DFT-PBEsol gives InGaP2 (Pmn21) (+4.5% shear strain between [001] and [100]) an average nearest-neighbor distance ⟨d_NN⟩ of 2.394 Å, a shortest center-to-vertex distance in the Ga coordination polyhedron of 2.345 Å and a distance from gallium to the furthest atom in its first coordination sphere of 2.414 Å.
DFT-PBEsol predicts that wurtzite magnesia (P6₃mc) (constrained to the ZnO lattice) has an average nearest-neighbor distance ⟨d_NN⟩ of 1.970 Å and an average of the 4 shortest interatomic distances from the Mg site of 1.975 Å.
DFT-PBE predicts that a 2D sheet of ZrReSe₄ (constrained to the MoReSe₄ lattice) has an average nearest-neighbor distance ⟨d_NN⟩ of 2.553 Å, a separation of the outermost nuclei along the surface normal of 3.643 Å and an average of the 6 shortest interatomic distances from the Zr site of 2.642 Å.
DFT-PBE gives MnFe2Pt2Co7 (Pmm2) (+3% shear strain between [100] and [010]) an average nearest-neighbor distance ⟨d_NN⟩ of 2.504 Å, a shortest center-to-vertex distance in the Pt coordination polyhedron of 2.566 Å and a distance from platinum to the furthest atom in its first coordination sphere of 2.774 Å.
DFT-r2SCAN gives ordered W₀.₆₂₅Mo₀.₃₇₅ (P2) (+3.38% [001]/[010] shear strain) an average nearest-neighbor distance ⟨d_NN⟩ of 2.700 Å, a shortest center-to-vertex distance in the Mo coordination polyhedron of 2.696 Å and a distance from molybdenum to the furthest atom in its first coordination sphere of 2.783 Å.
DFT-r2SCAN gives BaHgPb (C2/m) ((001)-plane biaxial strain: +4.5%, cell clamped out of plane) an average nearest-neighbor distance ⟨d_NN⟩ of 3.266 Å, a shortest center-to-vertex distance in the Pb coordination polyhedron of 3.155 Å and a distance from lead to the furthest atom in its first coordination sphere of 3.388 Å.
DFT-PBE gives Cs₄PbSnSe₆ (Cm) ((001)-plane biaxial strain: +3%, cell clamped out of plane) an average nearest-neighbor distance ⟨d_NN⟩ of 2.962 Å, a shortest center-to-vertex distance in the Cs coordination polyhedron of 3.690 Å and a distance from cesium to the furthest atom in its first coordination sphere of 4.617 Å.
DFT-PBEsol predicts that RbK₅Cl₆ (C2/m) ((100)-plane biaxial strain: +2.25%, cell clamped out of plane) has an average nearest-neighbor distance ⟨d_NN⟩ of 3.157 Å, a shortest center-to-vertex distance in the Cl coordination polyhedron of 3.133 Å and a distance from chlorine to the furthest atom in its first coordination sphere of 3.262 Å.
DFT-PBEsol gives TiPdZn₂ (Fm3̄m) (uniaxial strain ∥ [110]: +2.4%, transverse dimensions constant) an average nearest-neighbor distance ⟨d_NN⟩ of 2.633 Å, a shortest center-to-vertex distance in the Zn coordination polyhedron of 2.632 Å and a distance from zinc to the furthest atom in its first coordination sphere of 2.680 Å.
DFT-PBEsol predicts that La5Si3 (I4/mcm) (+3.6% shear strain between [100] and [001]) has an average nearest-neighbor distance ⟨d_NN⟩ of 2.964 Å, a shortest center-to-vertex distance in the La coordination polyhedron of 3.063 Å and a distance from lanthanum to the furthest atom in its first coordination sphere of 3.575 Å.
DFT-r2SCAN gives Sr₂TiSnO₆ (P4/mmm) (constrained to the Sr₂PbSnO₆ lattice) an average nearest-neighbor distance ⟨d_NN⟩ of 2.210 Å and an average of the 6 shortest interatomic distances from the Ti site of 2.048 Å.
DFT-PBEsol gives Pt₃Ni₃GeSi₅ (Pm) (+3.6% [010]/[001] shear strain) an average nearest-neighbor distance ⟨d_NN⟩ of 2.381 Å, a shortest center-to-vertex distance in the Si coordination polyhedron of 2.313 Å and a distance from silicon to the furthest atom in its first coordination sphere of 3.091 Å.
DFT-PBE gives ordered In₀.₅Al₀.₅N (P6̄m2) (constrained to the ScAlN₂ lattice) an average nearest-neighbor distance ⟨d_NN⟩ of 2.045 Å and an average of the 5 shortest interatomic distances from the In site of 2.102 Å.
DFT-PBEsol gives ordered W₀.₅Mo₀.₅Co₃ (P6̄m2) (+1.8% [11̄00]/[0001] shear strain) an average nearest-neighbor distance ⟨d_NN⟩ of 2.454 Å, a shortest center-to-vertex distance in the W coordination polyhedron of 2.495 Å and a distance from tungsten to the furthest atom in its first coordination sphere of 2.537 Å.
DFT (LDA) predicts that CoNiGe₂ (Pmc2₁) (uniaxial strain ∥ [010]: +1%, transverse dimensions constant) has an average nearest-neighbor distance ⟨d_NN⟩ of 2.296 Å, a shortest center-to-vertex distance in the Co coordination polyhedron of 2.289 Å and a distance from cobalt to the furthest atom in its first coordination sphere of 2.842 Å.
rev-vdW-DF2 gives orthorhombic germanium monoselenide (uniaxial strain ∥ [001]: -4.5%, transverse dimensions constant) an average nearest-neighbor distance ⟨d_NN⟩ of 2.579 Å, a shortest center-to-vertex distance in the Ge coordination polyhedron of 2.579 Å and a distance from germanium to the furthest atom in its first coordination sphere of 2.615 Å.
DFT-PBE predicts that Rb₅Sr₂As₃ (I4/mmm) (constrained to the K₅Sr₂As₃ lattice) has an average nearest-neighbor distance ⟨d_NN⟩ of 3.396 Å and an average distance from the Rb site to its first coordination shell of 3.710 Å.
DFT-PBEsol predicts that trizirconium tetranitride (I4̄3d) has an average nearest-neighbor distance ⟨d_NN⟩ of 2.058 Å, a lattice parameter a of 7.562 Å and an average of the 4 shortest interatomic distances from the Zr site of 2.058 Å.
r2SCAN+rVV10 predicts that ordered CdS₀.₅Se₀.₅ (Pmn2₁) (constrained to the Sn₂SSe lattice) has an average nearest-neighbor distance ⟨d_NN⟩ of 2.642 Å and an average of the 3 shortest interatomic distances from the Cd site of 2.689 Å.
DFT-PBE predicts that ordered CuIn₀.₅Al₀.₅O₂ (P3̄m1) (constrained to the Cu₂InGaO₄ lattice) has an average nearest-neighbor distance ⟨d_NN⟩ of 1.940 Å and an average of the 6 shortest interatomic distances from the Al site of 2.050 Å.
PBE+D3(BJ) gives brucite (MgH₂O₂) (+4.5% [0001]/[11̄00] shear strain) an average nearest-neighbor distance ⟨d_NN⟩ of 1.195 Å, a shortest center-to-vertex distance in the Mg coordination polyhedron of 2.092 Å and a distance from magnesium to the furthest atom in its first coordination sphere of 2.101 Å.
DFT-PBEsol gives PdNiGe₂ (Pmn2₁) ((001)-plane biaxial strain: -3.6%, cell clamped out of plane) an average nearest-neighbor distance ⟨d_NN⟩ of 2.360 Å, a shortest center-to-vertex distance in the Ge coordination polyhedron of 2.351 Å and a distance from germanium to the furthest atom in its first coordination sphere of 2.746 Å.
DFT-PBEsol gives a 2D sheet of Ge₂Sb₂Te an average nearest-neighbor distance ⟨d_NN⟩ of 2.641 Å, a separation of the outermost nuclei along the surface normal of 7.919 Å, a lattice parameter a of 3.985 Å and an average of the 3 shortest interatomic distances from the Sb site of 2.631 Å.
DFT-r2SCAN gives ZrTaVSi₆ (P2) (uniaxial strain ∥ [010]: +1.5%, transverse dimensions constant) an average nearest-neighbor distance ⟨d_NN⟩ of 2.566 Å, a shortest center-to-vertex distance in the V coordination polyhedron of 2.544 Å and a distance from vanadium to the furthest atom in its first coordination sphere of 2.847 Å.
DFT-PBE predicts that HfWSbP (Imm2) ((001)-plane biaxial strain: +2.4%, cell clamped out of plane) has an average nearest-neighbor distance ⟨d_NN⟩ of 2.624 Å, a shortest center-to-vertex distance in the Sb coordination polyhedron of 2.816 Å and a distance from antimony to the furthest atom in its first coordination sphere of 2.941 Å.
PBE+D3(BJ) predicts that Hf2ZrNbS8 (P-3m1) (-3% biaxial strain in the (0001) plane, other dimensions held) has an average nearest-neighbor distance ⟨d_NN⟩ of 2.501 Å, a shortest center-to-vertex distance in the Zr coordination polyhedron of 2.517 Å and a distance from zirconium to the furthest atom in its first coordination sphere of 2.517 Å.
DFT-PBE predicts that a sheet of TlBr (+0.8% biaxial strain in its plane) has an average nearest-neighbor distance ⟨d_NN⟩ of 3.128 Å, a separation of the outermost nuclei along the surface normal of 3.292 Å, a shortest center-to-vertex distance in the Br coordination polyhedron of 3.128 Å and a distance from bromine to the furthest atom in its first coordination sphere of 3.385 Å.
DFT-PBE gives InAlAsN (Pmm2) (+1.5% biaxial strain in the (001) plane, other dimensions held) an average nearest-neighbor distance ⟨d_NN⟩ of 2.166 Å, a shortest center-to-vertex distance in the Al coordination polyhedron of 1.918 Å and a distance from aluminum to the furthest atom in its first coordination sphere of 1.918 Å.
DFT-r2SCAN predicts that HfMoN₂ (P3̄m1) ((112̄0)-plane biaxial strain: +1.6%, cell clamped out of plane) has an average nearest-neighbor distance ⟨d_NN⟩ of 2.254 Å, a shortest center-to-vertex distance in the Hf coordination polyhedron of 2.263 Å and a distance from hafnium to the furthest atom in its first coordination sphere of 2.267 Å.
DFT-PBEsol gives Hf₃SnO₈ (Amm2) (constrained to the Hf₃TiO₈ lattice) an average nearest-neighbor distance ⟨d_NN⟩ of 2.031 Å and an average of the 4 shortest interatomic distances from the Sn site of 2.034 Å.
DFT-PBEsol predicts that CuY₃S₃TeSe (P6̄) (constrained to the NaY₃S₃TeSe lattice) has an average nearest-neighbor distance ⟨d_NN⟩ of 2.508 Å and an average of the 3 shortest interatomic distances from the Cu site of 2.229 Å.
DFT-PBE gives ordered AgNaCl₁.₅Br₀.₅ (Pmm2) (constrained to the Ag₂Cu₂Cl₃Br lattice) an average nearest-neighbor distance ⟨d_NN⟩ of 2.666 Å and an average of the 6 shortest interatomic distances from the Na site of 2.735 Å.